1. RbKS3 in Cmc21, -3% uniaxial strain along [001]: HSE06@PBE calculated band gap 2.4 eV